crystal & space group & system & theory & remark & result \\
\hline
Ir(111), with a quarter layer of O in fcc hollows (2×2) & - & Ti atom (bonded to 4 Cl, and to O of the surface) of intact adsorbed TiCl4, coverage 0.98 per nm² & r²SCAN ΔSCF on r²SCAN+rVV10 geometries & not checked against measurements; less sure for a transition metal in a compound & Ti 2p3/2 BE shift from Ti with 4 bonded Cl neighbors in TiCl$_4$ vapor (WF of the adsorbate-free surface added) -3.45 eV; initial-state component of the Ti 2p3/2 XPS chemical shift with respect to Ti coordinated by 4 Cl in gaseous TiCl$_4$, after addition of the adsorbate-free substrate's work function 0.02 eV; core-hole screening part of ΔE$_B$(Ti 2p3/2) relative to Ti coordinated by 4 Cl in TiCl$_4$(g), with the adsorbate-free work function Φ added -3.47 eV \\
organosilicate glass (SiCOH) with CH2 as a quarter of its bridges (modelled as Si32C16O48H32) & - & reaction Si-O + HBr → Si-Br + H-O of one molecule with one Si-O bond, at one 1.63 Å bond picked for a low transition state, with the attacked Si bonded to 3 O and 1 C, and the leaving O to 2 Si at an angle of 130° to the bond & r²SCAN+rVV10 & this method missed its lab check on reaction energies; the glass is a bond-switching model; the attacked bond doesn't fully break & E(product) − E(empty glass) − E(free molecule) 0.55 eV \\
P_Al substitution at the CSL Σ5 (310)[001] symmetric tilt boundary in θ CuAl$_2$ & - & solute on the roomiest Al site, 0.91 nm² of boundary per solute atom & r²SCAN & not checked against measurements & segregation energy E$_{seg}$ (zero: solute substituting in bulk CuAl$_2$, negative: bound) -0.51 eV \\
C at the hcp Ru Σ7 (21$\bar{3}$0)[0001] symmetric tilt GB & - & area per solute atom of 0.61 nm² & RPBE & only its sign in r2SCAN was checked against measurements; the host has moments that may be an artifact & solute-induced change in the work of separation per solute atom in the Rice-Wang model, lowest-energy site on either fracture surface (negative = embrittling) -0.42 eV \\
Co & P63/mmc & cleavage through a sheet of Cd on Co sites in the (0001) plane, 4.78 Cd per nm² or 1 per 4 primitive cells of the plane, neutral cell, cut between atomic planes 1.98 Å apart & GGA-PBEsol & - & normal traction T$_n$ at rigid opening δ = 2.2 Å 5.04 GPa \\
fluorite-type cobalt disilicide & Fm$\bar{3}$m & Be on the Co site (BeCo) & GGA-PBEsol & not checked against measurements & defect relaxation volume -0.4 Å3; dE_f/dε for biaxial strain in the (001) plane, tension positive 4 meV/%; strain coefficient of the formation energy for uniaxial stress along [100], tension positive 1 meV/% \\
ruthenium monoaluminide & Pm$\bar{3}$m & V_Ru–V_Al complex & RPBE & the same calculation in r2SCAN missed its lab check on diffusion in compounds; its lowest form is 2 × Ru vacancy plus Ru on Al's site; a lower path may exist; uses lower magnetic states in which it wasn't relaxed & diffusion barrier 2.12 eV; activation energy for diffusion (formation + migration), stoichiometric crystal at 300 °C 5.59 eV; E$_m$ relative to the lowest metastable minimum on the path 1.97 eV; saddle-point energy relative to the unreconstructed defect 1.37 eV \\
clean Cu(100) surface & - & reaction HfCl4 → HfCl3* + Cl* at a full inhibitor layer of aniline (bound by aniline → C6H6N* + ½ H2; 3.9 per nm²), less one molecule per cell,, 1.01 nm² slab cell, gas phase at 10 Pa & transition-state theory on optB88-vdW//r²SCAN+rVV10 & not checked against measurements; with estimated vibrations & Arrhenius activation energy of the reaction from the adsorbed state at 250 °C 0.70 eV; log10[k(250 °C)/s⁻¹] for the adsorbed precursor state reacting 6.3; common logarithm of the rate coefficient for the reverse process (per second) at 250 °C 11.8; log10(r$_{fwd}$ / s⁻¹) per site at 250 °C, reverse reaction neglected 4.1 \\
gaseous Sn(O)Me2 & - & name: dimethyloxotin & CCSD(T)//ωB97X-D3(BJ) & not checked against measurements; the ion is at best metastable & adiabatic IE 8.40 eV \\
dissociative electron attachment to gas-phase RuO$_2$ yielding RuO⁻ + O & - & - & CCSD(T)//ωB97X-D3(BJ) & not checked against measurements; some of this molecule's thresholds have a large triples correction & thermochemical threshold at 0 K 4.08 eV \\
a-InGaZnO (In:Ga:Zn = 2:1:2) & - & metal with a share of the trapped electrons at an O vacancy (charge 0) & r²SCAN ΔSCF & not checked against measurements; a learned potential made the glass; some sites may ionize in a larger cell & Zn 2p XPS binding-energy shift from the element's average in the defect-free film (mean over 7 Zn-occupied sites) 0.08 eV; minimum Zn 2p core-level binding-energy shift over 7 Zn sites (relative to the Zn mean in the defect-free film) -0.20 eV; ΔBE(Zn 2p) relative to the Zn mean in the defect-free film (max of 7 Zn sites) 0.34 eV; dispersion (1 s.d.) of zinc 2p core-level shifts among the 7 such sites occupied by zinc 0.21 eV \\
an O vacancy holding one H in amorphous In-Ga-Zn oxide (In:Ga:Zn = 3:1:1) & - & mean over sites & r²SCAN & a learned potential made the glass; not checked against measurements; in r2SCAN it would probably ionise first at some sites & minimum barrier for a single hop converting M–H to hydroxyl, q = +1 1.08 eV; lowest elementary-step migration energy of metal-bound H to another metal, charge +1 1.37 eV \\
atomic N adlayer on Si-terminated TaSi$_2$(10$\bar{1}$2) & - & slab area 1.53 × 10⁻¹⁴ cm² per cell & optB88-vdW//rev-vdW-DF2 & not checked against measurements & mean reaction energy per adsorbate for forming the adlayer from N$_2$(g), at 0.7 nm⁻² -1.45 eV; mean reaction energy per adsorbate for forming the adlayer from N$_2$(g), at 2.0 nm⁻² -1.41 eV \\
clean NiAl(110) surface after uptake of 26.0 H atoms/nm² & - & reaction H(g) → H(surface), periodic surface cell, 0.92 nm² in area & rev-vdW-DF2//r²SCAN+rVV10 & r2SCAN+rVV10 missed its lab check; a rebuilt layer, which a real surface needn't reach & average reaction energy from zero to this coverage -2.39 eV \\
initially clean m-ZrO$_2$($\bar{1}$11) after O → 2 Cl exchange at 5.3 O sites per nm² & - & reaction O(surface) + Cl2(g) → 2 Cl(surface) + 1/2 O2(g), periodic surface cell, 1.33 nm² in area & HSE06//r²SCAN+rVV10 & not checked against measurements; a rebuilt layer, which a real surface needn't reach & average reaction energy from zero to this coverage -0.26 eV \\
fcc Cu(111) / 1 atomic plane of bcc Ta(110) / fcc Cu(111) junction & - & bottom layer first, near-coincidence cell with 14, 10 and 14 surface unit cells, strain no more than 2.1%, twist angles between neighbouring crystals' close-packed directions θ$_1$ = 9°, θ$_2$ = 9°, parallel lead orientations (no twin) & LAK + Landauer transport & the same calculation in r2SCAN missed its lab check on sharp joins of pure metals; an idealized interface; a layer is distorted or partly rebuilt; a lower structure may exist & RA 0.995 fΩ m²; average electron reflection coefficient 52.6 %; Landauer conductance per unit area 0.5289 ×10¹⁵ S/m² \\